Computed values

clean Si(001) 2×1 surface terminated by two atomic layers of Ge, reaction SiH4(g) → SiH3* + H* (dissociative adsorption) at the two atoms of one dimer (bare Ge and bare Ge), 2.36 nm² surface cell; r2SCAN+rVV10; d(Si–Ge) at the TS (bond formed): 2.71 Å; d(H–Ge) at the TS (bond formed): 1.65 Å; d(Si–H) at the TS (bond cleaved): 1.80 Å; ν_i(TS), lower bound: 318 1/cm
clean Ge(111)-2×2 with adatoms, reaction SiH2Cl2(g) → SiH2Cl* + Cl* (dissociative adsorption; SiH2Cl goes to the Ge rest atom and Cl to the Ge adatom) at an adatom and the nearest rest atom (bare Ge and bare Ge), 1.66 nm² cell; r2SCAN+rVV10; d(Si–Ge) at the TS (bond formed): 2.54 Å; d(Cl–Ge) at the TS (bond formed): 2.63 Å; d(Si–Cl) at the TS (bond cleaved): 2.38 Å; ν_i(TS), lower bound: 124 1/cm